DFT results

| Compound | Symmetry | Case | Functional | E_vac − EF [eV] |
|---|---|---|---|---|
| MgAgBi (110) surface | F-43m | 11.7 Å film | HSEsol | 4.2 |
| LaCu₂P₂ (100) surface | I4/mmm | 7.7 Å film | MVS | 4.2 |